r2SCAN+rVV10 predicts that the reaction Y-O + H2O → Y-OH + H-O of one molecule with one Y-O bond in Y<sub>2</sub>O<sub>3</sub> in non-crystalline form (at one 2.49 Å bond picked as typical, with the attacked Y bonded to 5 O, and the leaving O to 4 Y at angles of 102°, 114° and 115° to the bond, in the product) (remark: a learned potential made the glass; other bonds change too; the molecule falls apart with no barrier; the attacked bond doesn't fully break) has a net Bader charge of the yttrium atom under attack of 2.17 e, an AIM charge on the departing oxygen atom of -1.44 e, a QTAIM charge of the molecule's O atom of -1.41 e and a transferred-H Bader charge of 0.62 e.